Computed values

Li2BiPuO6 (R-3)
functional: r²SCAN shifted to the HSE06 gap
calculated absorption onset energy minus bandgap: 0.00 eV
direct absorption onset at α = 10 μm⁻¹: 2.24 eV
direct optical absorption coefficient α at λ = 589 nm: 0.00 per μm
theoretical maximum power conversion efficiency of a 0.5 μm thick solar cell from direct absorption: 20.3 %

Sc6Ge2SbTe3 (C2/m)
functional: DFT (r2SCAN)
ρλ figure of merit along the worst transport axis: 43.5 ×10⁻¹⁶ Ω m²